## Gd2HfS5 (space group Pnma, #62)
DFT-r2SCAN results
bulk modulus K: 89 GPa